Calculated properties

crystal, system, functional, remark, result
4H-silicon carbide, "Ge–Al complex (Ge_{Si}–Al_{Si}), 4H polytype, charge 0, spin 1/2, on the hexagonal site of Si and the hexagonal site of Si, about C1 symmetry, nucleus: C with 2 Si at 1.84 to 1.85 Å, 1 Ge at 1.95 Å and 1 Al at 1.99 Å, 3.17 Å from the atom with the most spin", r²SCAN on HSE06 geometries, probably depends on the cell's size; in a test radical the isotropic part was over 25% off the all-electron value, A_iso(¹³C) 17.4 MHz; ¹³C anisotropic hyperfine parameter b (A∥ = a + 2b) 12.2 MHz
cubic diamond (carbon), "Mg–Be complex (Mg_{C}–Be_{C}), charge -1, spin 1/2, about Cs symmetry, nucleus: C with 4 C at 1.50 to 1.55 Å, 1.5 Å from the atom with the most spin, mean of 2 alike", PBEsol on HSE06 geometries, -, A_iso(¹³C) -8.02 MHz; ¹³C anisotropic hyperfine parameter b (A∥ = a + 2b) 1.97 MHz; spin-up minus spin-down electron count in the atom's Voronoi cell 0.010 electrons